crystal	symmetry	case	theory	remark	log10 of the vacancy concentration per host atom required to trap 50% of the H at 100 °C	log10 of the vacancy concentration per host atom required to trap 50% of the H at 400 °C	log10 of the vacancy concentration per host atom required to trap 50% of the H at 800 °C
WSi2	I4/mmm, No. 139	hydrogen trapped by the tungsten vacancy	RPBE on rescaled r2SCAN geometries	not checked against measurements	-10.0	-5.8	-3.9
TiTaN2	I41/amd, No. 141	hydrogen trapped by the nitrogen vacancy	RPBE on rescaled r2SCAN geometries	not checked against measurements; the real crystal is probably full of vacancies, unlike this ideal one	-33.9	-18.9	-12.0